Co2CaO4 (space group Pnma) | r2SCAN+U | formation enthalpy: -1.84 eV/atom
Ba4Al11Sn12 (space group I-43m) | r2SCAN+rVV10 | formation enthalpy: -0.25 eV/atom
Ag2RuO6As (space group P-1) | DFT (PBEsol) | formation enthalpy: -0.73 eV/atom
Os2EuP2 (space group I4/mmm) | r2SCAN meta-GGA | formation enthalpy: -0.79 eV/atom
SrCo2H6 (space group P63/mcm) | r2SCAN meta-GGA | formation enthalpy: -0.28 eV/atom
HfCaTlF7 (space group Cmcm) | r2SCAN meta-GGA | formation enthalpy: -3.74 eV/atom
germanium arsenide (space group P3m1) | r2SCAN+D4 | formation enthalpy: 0.04 eV/atom
ordered Cs0.5Rb0.5SCN (space group Pmm2) | DFT (PBEsol) | formation enthalpy: -0.40 eV/atom